Calculated properties

ZrSnO<sub>4</sub> [Cmmm, No. 65], temperature: 300 | Boltzmann equation in r²SCAN | κ<sub>l</sub>,avg (300 K, phonon BTE, r2SCAN): 29.45 W/mK | smallest principal value of the lattice thermal conductivity tensor at 300 K calculated with the r²SCAN functional: 23.7 W/mK | max-to-min anisotropy ratio of the phonon thermal conductivity at 300 K from r²SCAN BTE calculations: 1.66 | average phonon broadening relative to mode frequency at 300 K from the BTE with the r2SCAN functional: 1.28 % | coherence fraction κ<sub>C</sub>/(κ<sub>P</sub> + κ<sub>C</sub>) at 300 K from r2SCAN BTE calculations: 1.14 %
TiCo<sub>4</sub>Be<sub>3</sub> [Im-3m, No. 229] | r²SCAN | magnetic moment: 0.00 μ_B/atom